r²SCAN+rVV10 gives Na2LiBiO4 (space group P2/c, monoclinic) a bulk modulus of 75 GPa. HSE06 gives Hf5O9S (space group P2_1/c, monoclinic) a computed band gap of 3.3 eV. HSE06+D3 predicts that Ca5Ga12(OH)8S12Cl2 (space group P-3m1) has a computed least direct gap of 1.57 eV, a computed band gap with spin-orbit coupling of 1.19 eV, a density of 3.37 g/cm³ and an energy above competing phases of 54 meV/atom. r2SCAN gives Ti2TaSn2C2 (space group R-3m, rhombohedral) a density of 8.47 g/cm³, an energy above competing phases of 64 meV/atom, a cohesive energy of 6.21 eV/atom and a states at Fermi level of 0.33 per eV per atom. r2SCAN gives an Ag15Mg8InGe8Se32(111) slab (space group P2, monoclinic) (remark: may be polar) a surface energy of 0.4 J/m². HSE06 gives Ca17CuMo6O35F (space group P1, triclinic) a computed band gap with spin-orbit coupling of 2.00 eV. r2SCAN predicts that a neutral Ca vacancy in Ca2AgZn3As4 (space group P-3m1) (Ca-rich) has a defect formation energy of 4.6 eV. r²SCAN+rVV10 predicts that BaTe (space group P6_3/mmc, hexagonal) has a net moment of 0.0 μB per atom. r2SCAN predicts that a Ni20InSn2B6(311) slab (space group Fm-3m, cubic) (treated as non-magnetic) has a work function of 4.8 eV. HSE06 gives Zn3CrN4 (space group Pmn2_1, orthorhombic) an energy of formation of 0.0 eV per atom. r2SCAN gives TiW (space group Pm-3m, cubic) an energy of formation of 0.1 eV per atom. r²SCAN+U+rVV10 gives Cu3(BO3)2 (space group P-1, triclinic) a largest atomic moment of 0.73 μB, a magnetisation of 0.00 T and a lead of parallel spins over the best other order of -6 meV per magnetic atom. r2SCAN gives KHg4InGa4Se6S6 (space group P1, triclinic) a shear modulus of 15 GPa and a Young's modulus of 40 GPa. r2SCAN predicts that Zr2VSi2 (space group P4/mbm) has a computed band gap of 0.0 eV. r2SCAN gives Cs2CuAlCl5F (space group P-1, triclinic) a depth of the self-trapped hole's level of 2.23 eV and a hole self-trapping energy of 1.25 eV. r²SCAN+rVV10 gives In7Te8I5 (space group P1) a bulk modulus of 17 GPa.